{"compound": "zinc-blende boron phosphide", "system": "Ge atom occupying a P lattice site, charge state -1", "method": "r2SCAN meta-GGA", "germanium–boron distance for the 4 closest boron neighbors [Å]": 2.05, "spring constant along the Ge–B axis for each of the 4 nearest B atoms [eV/Å²]": 9.8}